N12-SX predicts that Pb₃SnMgTe₅ [R3m] (-2% uniaxial strain along [11-20]) has a calculated direct band gap of 1.023 eV.